Simulation summary

Calculations on Ag₂AuSn₄ (space group C2/m) with LDA yield a calculated band gap of 0.00 eV.